Simulation summary

(0001) surface of α-quartz (SiO2) with 9.7 geminal silanol groups per nm², N atom (in C3H10N, which has no bond to the surface; bonded to 2 H and 2 C; donating 2 H bonds to O) of reacted HNEtMe (turned into C3H10N (with H from the slab, with no bond to the surface)), coverage 0.70 × 10¹⁴ cm⁻²
functional: HSE06 ΔSCF on r2SCAN+rVV10 geometries
remark: not checked against measurements; other products may be lower
core-level N 1s binding-energy shift (relative to N bonded to H and 2 C in gaseous HNEtMe): 2.11 eV